Simulation summary

formula; space group; case; theory; remark; result
carbon (C); Fd-3m, cubic; Mn on a lattice site, -1 charge state, 1 × 10²⁰ defects per cm³, excluding phonon scattering by free carriers; HSE06 (partly with r2SCAN force constants) + T-matrix and Boltzmann transport; "the same calculation in r2SCAN missed its lab check on dopants that give free carriers; from a small supercell, whose images affect the defect strongly"; "average phonon-defect scattering rate at 4 THz due to the mass difference only 0.64 ns⁻¹; average phonon-defect scattering rate at 6 THz due to the mass difference only 4.6 ns⁻¹; average phonon-defect scattering rate at 8 THz due to the mass difference only 27 ns⁻¹; average phonon-defect scattering rate at 12 THz due to the mass difference only 370 ns⁻¹; average phonon-defect scattering rate at 16 THz due to the mass difference only 97 ns⁻¹; average phonon-defect scattering rate at 24 THz due to the mass difference only 73 ns⁻¹"
zincblende aluminum arsenide; F-43m, cubic; H substitutional on As, charge state +2, off-center H, free-carrier scattering neglected, defect concentration 1×10²⁰ cm⁻³; PBEsol (partly with r2SCAN force constants) + T-matrix and Boltzmann transport; the same calculation in r2SCAN missed its lab check on dopants that give free carriers; "average phonon-defect scattering rate at 0.5 THz due to the mass difference only 0.018 ns⁻¹; average phonon-defect scattering rate at 1 THz due to the mass difference only 0.30 ns⁻¹; average phonon-defect scattering rate at 1.5 THz due to the mass difference only 1.5 ns⁻¹; average phonon-defect scattering rate at 2 THz due to the mass difference only 5.6 ns⁻¹; average phonon-defect scattering rate at 3 THz due to the mass difference only 41 ns⁻¹; average phonon-defect scattering rate at 4 THz due to the mass difference only 88 ns⁻¹"
indium gallium zinc oxide (ZnInGaO4); R3m, rhombohedral; As substitutional on Zn, ordered approximant, net defect charge +1 e, 1×10²⁶ defects/m³, e-ph scattering omitted; HSE06 (partly with r2SCAN force constants) + T-matrix and Boltzmann transport; "the same calculation in r2SCAN missed its lab check on dopants that give free carriers; the real, disordered material conducts heat much less well"; "average phonon-defect scattering rate at 0.5 THz due to the mass difference only 0.00010 ns⁻¹; average phonon-defect scattering rate at 1 THz due to the mass difference only 0.0018 ns⁻¹; average phonon-defect scattering rate at 1.5 THz due to the mass difference only 0.010 ns⁻¹; average phonon-defect scattering rate at 2 THz due to the mass difference only 0.044 ns⁻¹; average phonon-defect scattering rate at 3 THz due to the mass difference only 0.63 ns⁻¹; average phonon-defect scattering rate at 4 THz due to the mass difference only 2.9 ns⁻¹"
zincblende Ge0.5Si0.5; F-43m, cubic; Pt substitutional on Ge, ordered model, charge q = 0, n_def = 1×10²⁰ cm⁻³; PBEsol (partly with r2SCAN force constants) + T-matrix and Boltzmann transport; "the same calculation in r2SCAN missed its lab check; rough, as its electronic state depends on the k-points; the real, disordered material conducts heat much less well; rough, as an atom is too loosely held to be harmonic; the force constants are rough"; "average phonon-defect scattering rate at 0.5 THz due to the mass difference only 0.037 ns⁻¹; average phonon-defect scattering rate at 1 THz due to the mass difference only 0.84 ns⁻¹; average phonon-defect scattering rate at 1.5 THz due to the mass difference only 10 ns⁻¹; average phonon-defect scattering rate at 2 THz due to the mass difference only 140 ns⁻¹; average phonon-defect scattering rate at 3 THz due to the mass difference only 32 ns⁻¹; average phonon-defect scattering rate at 4 THz due to the mass difference only 33 ns⁻¹"
wurtzite aluminum nitride; -; K substitutional on Al, -2 charge state, 1 × 10²⁰ defects per cm³, excluding phonon scattering by free carriers; r2SCAN + T-matrix and Boltzmann transport; this method missed its lab check on dopants that give free carriers; "average phonon-defect scattering rate at 2 THz due to the mass difference only 0.024 ns⁻¹; average phonon-defect scattering rate at 3 THz due to the mass difference only 0.13 ns⁻¹; average phonon-defect scattering rate at 4 THz due to the mass difference only 0.49 ns⁻¹; average phonon-defect scattering rate at 6 THz due to the mass difference only 4.7 ns⁻¹; average phonon-defect scattering rate at 8 THz due to the mass difference only 20 ns⁻¹; average phonon-defect scattering rate at 12 THz due to the mass difference only 17 ns⁻¹"
zincblende silicon carbide; -; Zn substitutional on Si, -2 charge state, 1 × 10²⁰ defects per cm³, excluding phonon scattering by free carriers; r2SCAN + T-matrix and Boltzmann transport; this method missed its lab check on dopants that give free carriers; "average phonon-defect scattering rate at 2 THz due to the mass difference only 0.13 ns⁻¹; average phonon-defect scattering rate at 3 THz due to the mass difference only 0.81 ns⁻¹; average phonon-defect scattering rate at 4 THz due to the mass difference only 3.6 ns⁻¹; average phonon-defect scattering rate at 6 THz due to the mass difference only 56 ns⁻¹; average phonon-defect scattering rate at 8 THz due to the mass difference only 120 ns⁻¹; average phonon-defect scattering rate at 12 THz due to the mass difference only 47 ns⁻¹"
wurtzite zinc oxide; P6_3mc, hexagonal; Ca substitutional on Zn, neutral defects at 1e20 cm⁻³; r2SCAN + T-matrix and Boltzmann transport; this method missed its lab check; "average phonon-defect scattering rate at 1.5 THz due to the mass difference only 0.13 ns⁻¹; average phonon-defect scattering rate at 2 THz due to the mass difference only 0.43 ns⁻¹; average phonon-defect scattering rate at 3 THz due to the mass difference only 4.9 ns⁻¹; average phonon-defect scattering rate at 4 THz due to the mass difference only 12 ns⁻¹"
bixbyite indium oxide; -; K substitutional on In, In site with S6 symmetry, charge state -2, free-carrier scattering neglected, defect concentration 1 × 10²⁰ cm⁻³; r2SCAN + T-matrix and Boltzmann transport; "this method missed its lab check on dopants that give free carriers; rough, as an atom is too loosely held to be harmonic"; "average phonon-defect scattering rate at 0.5 THz due to the mass difference only 0.0067 ns⁻¹; average phonon-defect scattering rate at 1 THz due to the mass difference only 0.10 ns⁻¹; average phonon-defect scattering rate at 1.5 THz due to the mass difference only 0.49 ns⁻¹; average phonon-defect scattering rate at 2 THz due to the mass difference only 1.6 ns⁻¹; average phonon-defect scattering rate at 3 THz due to the mass difference only 14 ns⁻¹; average phonon-defect scattering rate at 4 THz due to the mass difference only 27 ns⁻¹"